Simulation summary

- δ-yttrium dihydride [Fm-3m, cubic]: GGA-PBEsol theoretical electronic band gap 0.00 eV
- ScGaO3 [C2/c, monoclinic], (001) facet, 5.3 Å thin film: r²SCAN ionization potential 6.58 eV
- Hf3Ti4N7 [I4mm, tetragonal]: HSE06 formation energy -1.77 eV per atom
- Y2RuNi3Ga4 [P-4m2, tetragonal], point defect Sn(Ga) (site 2 of 3), 1 of 16 replaced: r²SCAN a-axis length 4.147 Å, c 9.643 Å, ⟨d⟩ from the doped site to its 4 NNs 2.491 Å, volume change per atom 1.153 %
- Zr4InGeN2 [P-6m2, hexagonal], (11-20) facet, 8.1 Å thin film: r²SCAN E_surf 1.68 J m⁻²
- InGa3P2As2 [P-4m2, tetragonal]: GGA-PBEsol theoretical largest Eg near the Fermi energy 0.629 eV, theoretical energy separation between the highest filled and lowest empty states 0.629 eV
- AlIn3PAsSb2 [Amm2, orthorhombic]: OFR2 alloy formation enthalpy from the Amm2 parent compounds Al4PAsSb2 and In4PAsSb2 17.11 meV per atom
- Cr4Ru [I4/m, tetragonal], (100) facet, 6.4 Å thin film: r²SCAN E_surf 3.20 J m⁻²